DFT results

We ran LC-ωPBE + transition-state theory with a kT/h prefactor on an unsaturated bond on a Si atom bonded to three O atoms, close to the interface of SiO₂ on Si₀.₅Ge₀.₅(001) strained to match Si (3.6 Å into the amorphous SiO2 from interface 2, total charge 0, reaction: Si• + H2S → Si-SH + H) (remark: one path at one site in one model; not checked against measurements) and found that its log10 kr (s⁻¹, ZPE-corrected, T = 125 °C) is 10.0 and its log10 kr (s⁻¹, ZPE-corrected, T = 400 °C) is 11.4.

We ran RPBE + transition-state theory with a kT/h prefactor on dangling bond on a silicon atom with two Si and one O nearest neighbors, in the vicinity of the HfO₂/Si(001) interface (0.4 Å into the Si from interface 1, the upper (001) face of Si against HfO2, total charge 0, reaction: Si• + H2S → Si-SH + H) (remark: one path at one site in one model; the bonds that change differ from those named; the released atom ends up bonded, not free; not checked against measurements) and found that its log10 kr (s⁻¹, ZPE-corrected, T = 125 °C) is 10.8 and its log10 kr (s⁻¹, ZPE-corrected, T = 400 °C) is 11.9.

We ran r²SCAN + transition-state theory with a kT/h prefactor on a threefold-coordinated Si atom with one dangling bond and three Si neighbours, near the interface between SiO₂ and Si(001) (model no. 3) (0.8 Å into the Si from interface 2, total charge 0, reaction: Si• + H2O → Si-OH + H) (remark: one path at one site in one model; the bonds that change differ from those named; the released atom ends up bonded, not free; an end point may not be fully relaxed; the path dips below its end; the products have a lower arrangement; not checked against measurements) and found that its log10 kr (s⁻¹, ZPE-corrected, T = 125 °C) is 3.4 and its log10 kr (s⁻¹, ZPE-corrected, T = 400 °C) is 7.5.

We ran HSE06 + transition-state theory with a kT/h prefactor on an unsaturated bond on a Si atom bonded to three O atoms, close to the interface of SiO₂ on Si₀.₇₅Ge₀.₂₅(110) strained to match Si (4.3 Å into the amorphous SiO2 from interface 2, total charge 0, reaction: Si-H → bare Si + H on a nearby anion) (remark: one path at one site in one model; the products have a lower arrangement; this method missed its lab check) and found that its log10 kr (s⁻¹, ZPE-corrected, T = 125 °C) is 5.1 and its log10 kr (s⁻¹, ZPE-corrected, T = 400 °C) is 8.5.